Simulation summary

| compound | symmetry | system | theory | result |
|---|---|---|---|---|
| VCu$_{2}$ | P6/mmm | - | MS2 | density of states within about 0.2 eV of the Fermi level 0.372 states/eV per atom; mean Fermi velocity 3.907 10⁵ m/s |
| BaAgAu$_{2}$Zn | I$\bar{4}$m2 | - | WC | density of states within about 0.2 eV of the Fermi level 0.438 states/eV per atom |
| YRuGa | P$\bar{6}$2m | on the lattice of ScRuGa | DFT (PBEsol) | density of states within about 0.2 eV of the Fermi level 0.624 states/eV per atom |
| Ca$_{3}$AgMg$_{2}$ | P4/mmm | on the lattice of Ca3AgIn2 | DFT (PBEsol) | density of states within about 0.2 eV of the Fermi level 0.813 states/eV per atom; Drude plasma energy (mean over directions) 5.061 eV; Drude plasma energy (in the basal plane) 5.122 eV; Drude plasma energy (along c) 4.936 eV; resistivity times mean free path, ρλ (mean over directions) 11.91 10⁻¹⁶ Ω m²; resistivity times mean free path, ρλ (in the basal plane) 11.76 10⁻¹⁶ Ω m² |
| delafossite PdCoO$_{2}$ | R$\bar{3}$m | at 7.5 GPa | HSE06 hybrid DFT | density of states within about 0.2 eV of the Fermi level 0.075 states/eV per atom |
| YZrIr$_{2}$Al | I$\bar{4}$m2 | -2.4% uniaxial strain along [001] | r2SCAN meta-GGA | density of states within about 0.2 eV of the Fermi level 0.766 states/eV per atom; uniaxial stress, positive in tension -3.332 GPa |
| Nb$_{4}$ZnAlC$_{2}$ | P$\bar{6}$m2 | - | N12 | density of states within about 0.2 eV of the Fermi level 0.433 states/eV per atom |
| W$_{3}$Cr$_{5}$ | P4/mmm | - | optB88-vdW | density of states within about 0.2 eV of the Fermi level 0.644 states/eV per atom |